When Ge (Fd-3m) with Pb on 3.12% of the Ge sites (1.4×10²¹ cm⁻³) (periodic array of neutral dopants, at the undoped r2SCAN lattice, no spin-orbit coupling, conduction band edge taken at L) is calculated with TASK on r2SCAN geometries (remark: not checked against measurements), the shift of the valence band edge on doping (aligned at the host's cores) is 0.088 eV, the spectral weight kept by the valence band edge is 96 %, the share of the valence band edge on Pb is 5.1 %, the shift of the conduction band edge on doping (aligned at the host's cores) is -0.006 eV, the spectral weight kept by the conduction band edge is 95 % and the share of the conduction band edge on Pb is 3.2 %.